Computed values

r2SCAN+U+rVV10 gives triclinic CuSeO4 (copper selenate) (P-1) a density of 4.88 g/cm³ and an energy above competing phases of 26 meV/atom.